DFT results

| compound | space group | case | method | remark | diffusion barrier of interstitial hydrogen along the most favourable path [eV] |
|---|---|---|---|---|---|
| CaMgO2 | R-3m | ion: H, by: interstitial, directions: 1 | r2SCAN (on a learned potential's structures, which DFT didn't relax again where its forces were small, with any size correction from that potential's own relaxations) | here with no correction for the supercell's size | 0.22 |